Calculated properties

LiZrPdAl [F-43m] by PET-OMAD-S (machine-learned potential) -> bulk modulus 113 GPa
In5AlN3P3 [P3m1] by hybrid DFT (HSE06) -> bulk modulus 97 GPa
ordered Ba0.75Sr0.25C2 [C2] by DFT-PBEsol -> bulk modulus 46 GPa
Zn2GeSiAs4 [I-42m] by DFT-PBEsol -> bulk modulus 71 GPa
Cu2SbPS8 [C2] by HSE06+D3(BJ) -> bulk modulus 21 GPa
In2AlGaB2As6 [P1] by PET-OMat-S (machine-learned potential) -> bulk modulus 70 GPa
Li3SbO4 [P-43n] by MACE-MPA-0 (machine-learned potential) -> bulk modulus 50 GPa
Bi2InTeSe3Cl [Cm] by DFT (r2SCAN) -> bulk modulus 28 GPa
Al2ScSn [P4/mmm] by DFT-PBEsol -> bulk modulus 78 GPa
Hf2ZnGa [Amm2] by DFT-PBEsol -> bulk modulus 129 GPa
Ba2PdPtTe2 [Pc] by DFT (r2SCAN) -> bulk modulus 60 GPa
Sc2Co2Al [Immm] by DFT-PBEsol -> bulk modulus 125 GPa
GaAlSe3 [Cc] by DFT-PBEsol -> bulk modulus 32 GPa
ScTl2InCl6 [R3] by DFT-PBEsol -> bulk modulus 16 GPa
strontium digermanide [R-3m] by DFT-PBEsol -> bulk modulus 51 GPa
Mg4PtZnGe2 [P-6m2] by PET-OMat-S (machine-learned potential) -> bulk modulus 68 GPa
Bi2S2Se [R-3m] by rev-vdW-DF2 -> bulk modulus 38 GPa
NaAlTe2 [P-4m2] by PET-MAD-S 1.6 (machine-learned potential) -> bulk modulus 29 GPa
tantalum monohydride [Cccm] by DFT (r2SCAN) -> bulk modulus 216 GPa
Mg2Cd3S3Te2 [R3m] by DFT-PBEsol -> bulk modulus 49 GPa
GeSi6C7 [I-4m2] by PET-OMAD-S (machine-learned potential) -> bulk modulus 208 GPa
Ni2HfGe2 [I4/mmm] by DFT-PBEsol -> bulk modulus 169 GPa
CuPtAg4 [C2/m] by hybrid DFT (HSE06) -> bulk modulus 114 GPa
Sr3SeTe2 [P-3m1] by DFT-PBEsol -> bulk modulus 39 GPa